formula; space group; system; method; result
orthorhombic ordered Cd0.75Hg0.25Te; Fmm2; [110] axis strained uniaxially by +1.5%; Stillinger-Weber (force field); cell volume per atom 34 Å³/atom
BaSrPd2Rh4In8; P2/m; -; r2SCAN; enthalpy of formation -0.5 eV per atom
orthorhombic CaMgPb2P4; Ama2; -; MACE-MPA-0 (machine-learned potential); cell volume per atom 29 Å³/atom
tetragonal Cs2SnCl4I2; I4/mmm; -; PBEsol; B_0 11 GPa